Calculated properties

| compound | system | method | remark | mean F-Ge ICOHP for added F bonded to 1 Ge [eV] | ICOBI bond index of the F–Ge bonds, averaged over added F with Ge coordination number 1 |
|---|---|---|---|---|---|
| clean p(2×2)-reconstructed Ge(100) surface with asymmetric (buckled) dimers after uptake of 1.6 F atoms/nm² | 1.28 nm² cell | r2SCAN+rVV10 | from a provisional projection | -6.75 | 0.66 |